- amorphous InGaZnO4 (cooled at 270 K/ps), O atom (bonded to 1 Ga and 2 Zn at 1.86 to 1.99 Å), defect-free, quenched sample 3: r2SCAN meta-GGA (remark: such values missed their lab check; a learned potential made the glass) ¹⁷O quadrupolar coupling constant C_Q 4.81 MHz, asymmetry parameter η of the electric field gradient tensor 0.61